First-principles data

CoRhAgCu (P1) was studied in DFT (PBEsol), where its mean Rh–neighbor distance (12 nearest neighbors) equals 2.653 Å.
RuPt2RhNi2 (C2) was studied in DFT (PBEsol), where its mean Rh–neighbor distance (12 nearest neighbors) equals 2.646 Å and its mean Pt–neighbor distance (12 nearest neighbors) equals 2.650 Å.